r2SCAN0 gives tetragonal SrCu2S2 [I4/mmm] a calculated VBM–CBM gap of 2.92 eV. LDA+U predicts that an ultrathin sheet of beta-H2NiO2 (2-layer slab) has a highest spin magnetic moment among all atomic sites of 1.701 μ_B. HSE06@PBE predicts that orthorhombic ordered Sn0.5Ge0.5S0.5Se0.5 [Pmc21] has a calculated VBM–CBM gap of 0.95 eV. PET-MAD-S 1.6+D3(BJ) (machine-learned potential) gives monoclinic ordered MoS0.5SeTe0.5 [P21/m] (remark: without LO-TO splitting) a highest Γ-point phonon frequency of 388 cm⁻¹.